DFT results

crystal & symmetry & case & functional & remark & result \\
\hline
amorphous HfO2 on amorphous InGa3Zn2O8 & - & O atom (bonded to 2 Ga at 1.86 to 1.93 Å and 1 Hf at 2.09 Å; 2.9 Å from the defect's centre; 0.7 Å into the amorphous InGa3Zn2O8 from the interface) at a Ga vacancy with added 2 H (charge -1; 2.9 Å into the amorphous InGa3Zn2O8 from the interface) in a stack & HSE06 ΔSCF & atoms' shifts narrowly missed their lab check; one small model of the interface; includes a wider rearrangement of the stack & ΔE$_B$(O 1s) relative to the same atom in the defect-free system 0.71 eV \\
clean NiSi(010) (Pnma setting, b the shortest axis) & - & Cl atom (bonded to Ta; Cl-Ta 2.27 Å) of intact adsorbed TaCl5, coverage 0.89 × 10¹⁴ cm⁻² & RPBE ΔSCF on r²SCAN+rVV10 geometries & not checked against measurements; the thin slab distorts; the surface is metastable, as it has a lower form; at best metastable, as a reacted form is lower & ΔE$_B$(Cl 2p3/2) + Φ(adsorbate-free surface), relative to the average over 5 Cl bonded to Ta in gaseous TaCl$_5$ -2.38 eV \\
uncoated GaN(10-10) substrate & - & ordered monolayer of the phosphonic acid C12H27O3P (R-PO(OH)2 → RPO3H* + H*, R = dodecyl, H* on a surface anion), grafting density 3.04 molecules/nm², 1 per simulation cell & BEEF-vdW on rev-vdW-DF2 geometries & not checked against measurements; protons moved, so the layer isn't quite the equation's product & monolayer formation energy per molecule from the uncoated substrate and the vapor (negative values favorable) -5.50 eV \\
Mo3Al & Pm-3n & interstitial P, most stable site, P next to 3 Mo and 2 Al, host Mo displaced off the lattice sites, P taken from P2 gas & r²SCAN & not checked against measurements & solution energy without ZPE correction 3.36 eV; E$_{sol}$ (with ZPE) 3.42 eV \\
single Au atom on suspended 1H-MoS$_2$ monolayer with a nearest opposite-face pair of S vacancies at 4% biaxial tension & - & relaxed adsorption geometry & r²SCAN+rVV10 & - & Bader charge of Au -0.28 e; Hirshfeld atomic spin moment, Au 0.02 Bohr magnetons; N↑ − N↓ 1 Bohr magnetons; shortest Au-Mo distance 2.71 Å \\
extra O atom at an interstitial site near the amorphous Al$_2$O$_3$/amorphous InGa$_3$Zn$_2$O$_8$ interface & - & on the a-InGa$_3$Zn$_2$O$_8$ side, 0.2 Å from interface 1, bonds: 1 O at charge +2, 2 Ga and 2 Zn at charge -2, Fermi level at the valence band maximum of a-InGa$_3$Zn$_2$O$_8$, chemical potential from O$_2$ molecules & HISS & one site in one model; the defect moves or rebonds away from this site; not checked against measurements & formation energy (q = 0) 1.00 eV \\
AlEt3 adsorbed on Si(100)-(2×1), with one F on each dimer atom & - & coverage 0.85 per nm², intact & r²SCAN+rVV10 & at best metastable, as a reacted form is lower in r2SCAN+rVV10 & Bader charge on the adsorbate (net, positive for electron loss) 0.10 e; adsorption-induced vacuum level shift -0.04 eV \\
(0001) surface of β-Si$_3$N$_4$ terminated by NH$_2$ (6.0 nm⁻²) and NH (6.0 nm⁻²) & - & etch step (*N)SiF3 + COF2(g) → *N(COF) + SiF4(g) (COF2 breaking the last Si-N back bond; once the site has reacted with 2 HF; the site also has a dative bond), 1.50 nm² surface cell & HSE06-D3(BJ)//r²SCAN+rVV10 with a ωB97M-V cluster correction & r2SCAN+rVV10 missed its lab check on barriers; a higher saddle may lie on the way; a lower path may exist; other bonds change too; the reference surface relaxed to a lower form; the saddle covers only a later part of the step & forward barrier from the adsorbed state 2.64 eV; transition-state energy relative to the separated reactants 2.24 eV; maximum energy increase from any state to any later state along the reaction path, counting desorption 2.64 eV \\
CF2C(O)CC(CF2)O adsorbed on Al/Cu-terminated η2-CuAl(001) (axes b < c < a) & - & - & r²SCAN+rVV10//rev-vdW-DF2 & the same calculation in rev-vdW-DF2 missed its lab check & E$_f$ (vs. H$_2$O(g), CH$_4$(g), HF(g), H$_2$(g)) 9.24 eV \\
IrSi & Pnma & Cr migration by the vacancy mechanism, on Ir's site, paired with a vacancy of Ir, axes b < a < c & r²SCAN & - & Bader charge of Cr in the lowest-energy configuration 0.87 e; Cr magnetic moment in the lowest-energy configuration 2.93 Bohr magnetons; defect-induced volume change upon relaxation, lowest-energy state -4.3 Å^3; shortest Cr–Si interatomic distance in the most stable configuration 2.44 Å; shortest Cr–Ir interatomic distance in the most stable configuration 2.74 Å \\
pristine (111) facet of Pd & - & ordered monolayer of the carboxylic acid C9H18O2 (R-COOH → RCOO* + ½ H2, R = octyl) & optB88-vdW on rev-vdW-DF2 geometries & not checked against measurements; r2SCAN+rVV10's magnetism here may be an artefact; a small difference, which magnifies errors & ΔE$_{rxn}$ per additional molecule for a coverage change from 3.81 to 4.36 nm⁻² (exothermic if negative) -0.9 eV; ΔE$_{rxn}$ per additional molecule for a coverage change from 4.36 to 5.09 nm⁻² (exothermic if negative) -1.0 eV \\
hexagonal AlN & P6$_3$mc & Al-site Fe at a full basal ⟨a⟩ screw dislocation, Burgers vector 1/3⟨11-20⟩, line along ⟨11-20⟩, core structure: shuffle set, in the middle of a six-membered ring, one defect per 12.4 Å of line & r²SCAN & not checked against measurements & (+1/0) transition level above the bulk valence band maximum for the defect at the dislocation core 0.84 eV; (0/-1) transition level above the bulk valence band maximum for the defect at the dislocation core 2.36 eV; (-1/-2) transition level above the bulk valence band maximum for the defect at the dislocation core 4.36 eV; bulk defect level (+1/0) above E$_v$ 0.37 eV; bulk defect level (0/-1) above E$_v$ 3.09 eV \\